formula; space group; functional; formation energy per atom [eV/atom]
Pt3Cd3Ga2; Pmm2, orthorhombic; SevenNet-l3i5 (machine-learned potential); -0.29